{"formula": "Sr4SnPbO8", "sg": "C2/m, #12", "xc": "GGA-PBEsol", "me* [m0]": 0.50}
{"formula": "InAlB2N4", "sg": "Pm, #6", "xc": "MS-PBEl", "me* [m0]": 0.36}
{"formula": "BaSr5O6", "sg": "P-62m, #189", "xc": "r²SCAN", "me* [m0]": 0.74}
{"formula": "Sr3Ca5N4F4", "sg": "Cm, #8", "xc": "LDA", "me* [m0]": 0.42}